Calculated properties

HSE run on Ba2NbMoO6 (Fm-3m) finished: energy of formation = -2.7 eV per atom
r²SCAN run on Mn3Ni14Be8Si3 (P4/nmm) finished: energy of formation = -0.4 eV per atom
r2SCAN+U run on LiMg2Fe3O4(BO3)2 (Pbam) finished: energy of formation = -2.4 eV per atom
r²SCAN run on Ba2Al2Te5 (C2/c) finished: energy of formation = -1.3 eV per atom
r²SCAN run on Y3ScP4 (Pm-3m) finished: energy of formation = -1.8 eV per atom
r²SCAN run on Ra2RhO5 (Pnma) finished: energy of formation = -1.8 eV per atom
r²SCAN run on BaAu3GaS4 (P21/c) finished: energy of formation = -0.9 eV per atom
r2SCAN+rVV10 run on Cu2SnTaTe5 (P1) finished: energy of formation = -0.2 eV per atom
HSE run on ZnGe2(NH3)2(CH3)2SeS3 (P1) finished: energy of formation = -0.4 eV per atom
r2SCAN+rVV10 run on AgBi3 (Pnma) finished: energy of formation = 0.2 eV per atom
r²SCAN run on Cs2ZnSn (Cmcm) finished: energy of formation = -0.3 eV per atom
r2SCAN+rVV10 run on Mg10MnBi6Te2 (P3m1) finished: energy of formation = -0.4 eV per atom
r²SCAN run on Ni4Pd4Cu (I4mm) finished: energy of formation = 0.0 eV per atom
r2SCAN+rVV10 run on Ni3RuSb3 (P6_3/mmc) finished: energy of formation = 0.1 eV per atom
HSE run on La5Ge8 (Fdd2) finished: energy of formation = -0.9 eV per atom
GGA-PBEsol run on Mg6Ti8N7 (P-3m1) finished: energy of formation = -1.3 eV per atom